DFT results

[GGA-PBE] YInN2 (space group P4/mmm), (110) surface, 7.2 Å film (remark: doubtful: it includes the strain energy of another functional's geometry): surface energy γ = 0.8 J m⁻²
[GGA-PBE] silver (1 1 1), 16.8 Å thick: surface energy γ = 0.7 J m⁻²; vs measured: Ag (Fm-3m): mean surface energy = 1.14 J/m² (crystal-vapour)
[DFT-LDA] TiNbB2 (space group Amm2), (010) surface, 9.8 Å film (remark: doubtful: it includes the strain energy of another functional's geometry): surface energy γ = 3.9 J m⁻²
[DFT-LDA] indium nitride (11-20), 7.0 Å thick: surface energy γ = 1.6 J m⁻²
[GGA-PBE] rock-salt hafnium nitride (0 0 1), 6.8 Å thick: surface energy γ = 1.4 J m⁻²
[GGA-PBEsol] wurtzite cadmium oxide (10-10), 12.6 Å thick: surface energy γ = 0.8 J m⁻²; vs measured: CdO (Fm-3m): mean surface energy = 0.5 J/m² (rough surface enthalpy from heat of dissolution of powder, heat of solution calorimetry)
[r²SCAN] alpha-trititanium pentoxide (0 0 1), 9.7 Å thick (remark: doubtful: it includes the strain energy of another functional's geometry): surface energy γ = 1.2 J m⁻²
[MACE-MPA-0 (machine-learned potential)] bct tin (1 1 0) (space group I4/mmm, #139), 10.3 Å thick (remark: doubtful): surface energy γ = 0.3 J m⁻²; vs measured: Sn (I41/amd): mean surface energy = 0.685 J/m² (solid-vapour, at the melting point)
[RPBE] RuAl2 (space group I4/mmm), (100) surface, 12.5 Å film (remark: doubtful: it includes the strain energy of another functional's geometry): surface energy γ = 2.4 J m⁻²
[MACE-MPA-0 (machine-learned potential)] W3Mn (space group R-3m), (0001) surface, 4.5 Å film: surface energy γ = 3.3 J m⁻²
[PW91] hcp palladium (10-10), 18.8 Å thick (remark: doubtful: it includes the strain energy of another functional's geometry): surface energy γ = 1.4 J m⁻²; vs measured: Pd (fcc, Fm-3m): mean surface energy = 2.1 J/m²
[r²SCAN] CoPd (1 0 0) (space group Pmmn, #59), 6.6 Å thick (remark: doubtful: it includes the strain energy of another functional's geometry): surface energy γ = 1.8 J m⁻²